Simulation summary

ScInGa2O6 (Cm), (001)-plane biaxial strain: +1% | DFT (LDA) (remark: doubtful) | harmonic average of the effective mass of holes over crystal directions 0.974 m₀